[LDA (VWN)] Sr2TaO4 (I4/mmm): near-Fermi-level density of states (DOS, window half-width ≈ 0.2 eV) = 0.359 states/eV per atom
[WC] Hf-Cu compound Hf3Cu (P4/mmm, No. 123): near-Fermi-level density of states (DOS, window half-width ≈ 0.2 eV) = 0.860 states/eV per atom, ⟨vF⟩ = 2.671 10⁵ m/s
[DFT-PBEsol] NbRuP (Pnma), (010) surface, 5.6 Å film: near-Fermi-level density of states (DOS, window half-width ≈ 0.2 eV) = 0.716 states/eV per atom
[HISS] La3Zn2 (I4/mmm), (101) surface, 7.3 Å film: near-Fermi-level density of states (DOS, window half-width ≈ 0.2 eV) = 0.630 states/eV per atom
[DFT-PBEsol] Pd-Sn compound Pd5Sn (Cmme, No. 67), (110) surface, 6.8 Å thick layer: near-Fermi-level density of states (DOS, window half-width ≈ 0.2 eV) = 1.044 states/eV per atom
[r²SCAN+D3(BJ)] Al2B3As3Sb2(010) (Imm2, No. 44), 5.6 Å thick layer (remark: doubtful: the cells may differ in a second way, such as a distortion that only some of them made, so their differences needn't come from the stated change): near-Fermi-level density of states (DOS, window half-width ≈ 0.2 eV) = 0.301 states/eV per atom
[r²SCAN+SOC] Pd-Cu-Ga compound Pd3CuGa2 (P4/mmm, No. 123), (110) surface, 6.6 Å thick layer (remark: doubtful): near-Fermi-level density of states (DOS, window half-width ≈ 0.2 eV) = 0.234 states/eV per atom
[DFT-r2SCAN] Zn-In compound ZnIn8 (I4/mmm, No. 139) (remark: doubtful): near-Fermi-level density of states (DOS, window half-width ≈ 0.2 eV) = 0.374 states/eV per atom
[HISS] Sr-Ni compound Sr2Ni3 (Immm, No. 71), (100) surface, 8.4 Å thick layer: near-Fermi-level density of states (DOS, window half-width ≈ 0.2 eV) = 0.495 states/eV per atom
[DFT-HSE06] Mg-La-Y compound MgLa2Y (C2/m, No. 12), (100) surface, 10.5 Å thick layer (remark: doubtful): near-Fermi-level density of states (DOS, window half-width ≈ 0.2 eV) = 0.989 states/eV per atom
[rMS-RPBEl] Ti-Rh compound Ti2Rh3 (I4/mmm, No. 139), (001) surface, 7.5 Å thick layer: near-Fermi-level density of states (DOS, window half-width ≈ 0.2 eV) = 1.021 states/eV per atom
[r²SCAN+SOC] niobium copper telluride (NbCuTe2) (P21/m, No. 11), (001) surface, 6.9 Å thick layer: near-Fermi-level density of states (DOS, window half-width ≈ 0.2 eV) = 0.241 states/eV per atom
[r²SCAN+SOC] calcium silver zinc fluoride (CaAg2ZnF8) (C2/m, No. 12), (010) surface, 10.3 Å thick layer: near-Fermi-level density of states (DOS, window half-width ≈ 0.2 eV) = 0.486 states/eV per atom
[DFT-r2SCAN] Ca-Sn compound CaSn2 (R-3m, No. 166): near-Fermi-level density of states (DOS, window half-width ≈ 0.2 eV) = 0.176 states/eV per atom, ⟨vF⟩ = 4.404 10⁵ m/s
[BEEF-vdW] MgLaIrGe2 (I-4m2), (100) surface, 8.3 Å film: near-Fermi-level density of states (DOS, window half-width ≈ 0.2 eV) = 0.646 states/eV per atom
[HSEsol] LaYFe2CGe2 (Cm), (010) surface, 6.0 Å film: near-Fermi-level density of states (DOS, window half-width ≈ 0.2 eV) = 0.343 states/eV per atom, DOS spin polarization near EF = 33.07 %, maximum site-projected spin moment = 2.328 μB